compound	system	method	band composition (share of the assigned motion) [%]
hydroxylated α-cristobalite SiO<sub>2</sub>(101) (single silanols, 4.9 OH/nm²)	band of the bend of OH bonded to Si (mixed with the Si-O stretch of OH bonded to Si; motion of the slab's own bonds; the higher in wavenumber of 2 such; one mode per cell) at the reacting site before the step O-HfCl3* + O → O-HfOCl2* + Cl (earlier: HfCl4 binds at O-H and loses Cl as HCl), cell area 1.6 nm²	r²SCAN+rVV10	47